monoclinic PbLa$_{4}$GeI$_{4}$ in C2/m by PBE0 → computed band gap 1.12 eV
(100) tetragonal FeScSi surface in P4/nmm, thickness t = 9.7 Å by GGA-PBEsol → computed band gap 0.00 eV